Simulation summary

[DFT (r2SCAN)] InGaZnO4 in the amorphous state, O atom (bonded to 1 In, 1 Ga and 1 Zn; 2.78 Å from the defect) at interstitial H (charge -1; as a hydroxyl; nearest metals Ga at 2.5 Å, In at 2.7 Å, In at 2.9 Å, In at 2.9 Å and Zn at 3.0 Å) (remark: not checked against measurements; a learned potential made the glass; it may ionize in a larger cell; metals trap two of the electrons, and in HSE06 such forms are almost never as stable as charge +1; includes a lasting rearrangement of the glass; without the cell's charged background, about 0.2 eV higher per unit of positive charge; with the core hole its sign may differ): initial-state O 1s core-level shift (CLS) from the mean O binding energy in the defect-free film = -0.30 eV, change in the atom's initial-state O 1s binding energy on introducing the defect = 0.08 eV